DFT results

HSEsol gives ordered Sn$_{0.5625}$Si$_{0.4375}$ (space group P3m1, #156) a N(E) within ~0.4 eV of E$_{F}$ of 0.111 states/eV per atom. PBEsol predicts that the silver indium tin telluride AgInSnTe$_{4}$ (space group I$\bar{4}$, #82) has a harmonic average of the effective mass of holes over crystal directions of 0.111 m_e. HSE06 gives intermetallic Ta$_{3}$Co$_{5}$ (space group Cmmm, #65) a N(E) within ~0.2 eV of E$_{F}$ of 0.342 states/eV per atom. r2SCAN gives intermetallic HfZn$_{3}$AlGa$_{2}$ (space group P1, #1) a N(E) within ~0.4 eV of E$_{F}$ of 0.262 states/eV per atom and a relative energy taking the C2/m atomic ordering with 67% unlike-species pairs as zero of 2.317 meV atom⁻¹.